First-principles data

| crystal | symmetry | theory | bulk modulus B<sub>0</sub> [GPa] |
|---|---|---|---|
| Mg<sub>2</sub>B<sub>24</sub>C | P-4n2 | r2SCAN | 215 |
| TiCrGeC | P-3m1 | r2SCAN | 159 |
| Sc<sub>8</sub>CoAl<sub>2</sub> | Immm | r2SCAN | 68 |
| Pd<sub>5</sub>SnSb | P4/mmm | r2SCAN | 150 |